amorphous In-Ga-O with In:Ga = 1:2, Ga atom (bonded to 5 O at 1.91 to 1.96 Å), melt-quench model no. 2, without defects by r2SCAN with semicore states (remark: such values missed their lab check; a learned potential made the glass) → ⁷¹Ga NMR quadrupolar coupling parameter C_Q 17.1 MHz
wurtzite AlN with Mg and Zr substituting for 12.5% and 12.5% of all cations, respectively, and occupying entire [0001] cation columns, fully relaxed Al36Mg6Zr6N48 supercell, single-domain by r²SCAN (remark: the same calculation in r2SCAN+rVV10 missed its lab check) → piezoelectric strain constant d33 9.5 pm/V, piezoelectric strain constant d31 -3.7 pm/V, piezoelectric strain constant d15 -2.6 pm/V, effective piezoelectric coefficient d33,f of a clamped film along c 6.63 pm/V
reaction CuO(Cp)* → Cu(Cp)* + O* on Cu(111) by r2SCAN+rVV10//rev-vdW-DF2 (remark: the same calculation in rev-vdW-DF2 missed its lab check; the saddle has no imaginary mode on a rigid slab) → energy barrier for the surface reaction from the adsorbed initial state 0.34 eV
gaseous (tert-butyl)tris(dimethylamido)tin (Sn(tBu)(NMe2)3), C atom (bonded to 3 C and Sn), isolated-molecule calculation by PBEsol ΔSCF on r2SCAN+rVV10 geometries → C 1s binding energy (referenced to the vacuum level, calibrated to one measured line) 290.20 eV, ΔE_B(C 1s) relative to C bound to 4 H in CH4(g) -0.64 eV
titanium disilicide (TiSi2) (space group No. 70), oxygen at an interstitial site, P_H2O = P_H2 = 1 bar, solid solution only, compounds not considered by PBEsol on rescaled r2SCAN geometries (remark: not checked against measurements) → log₁₀ solubility of O (O/host atomic ratio) at 100 °C -21.4, log₁₀ solubility of O (O/host atomic ratio) at 400 °C -12.8, log₁₀ solubility of O (O/host atomic ratio) at 800 °C -8.6
isolated W adatom on Rh(100) by RPBE (remark: the same calculation in r2SCAN+rVV10 missed its lab check on barriers; the adatom is metastable, as it's lower once it enters or rearranges the surface) → ΔE_hop, easy direction 1.525 eV, exchange-mechanism migration barrier of the adatom at the surface 0.659 eV
amorphous Ta2O5 with 4.7 OH per nm², reaction O-H* + MoO2Br2 → O-MoOBr2(OH)*, 1.27 nm² cell by ωB97M-V//r2SCAN+rVV10 (remark: r2SCAN+rVV10 missed its lab check on barriers; a higher saddle may lie on the way; one patch of a glass that a learned potential made; other bonds change too; the slab has a lower form) → TS energy relative to separated reactants -1.07 eV
Cl loss from cyclic CH(SiCl)CHCHCHCH* to cyclic CH(Si)CHCHCHCH* and adsorbed Cl on Si-terminated TaSi2(10-12) by harmonic transition-state theory on rev-vdW-DF2 (remark: this method missed its lab check on barriers) → log₁₀ of the forward rate constant k_f (s⁻¹) at 200 °C 8.2, log₁₀ of the forward rate constant k_f (s⁻¹) at 300 °C 8.9, log₁₀ of the forward rate constant k_f (s⁻¹) at 400 °C 9.4, log10 of the reverse rate constant in s⁻¹ at 300 °C, per site at unit coverages 4.7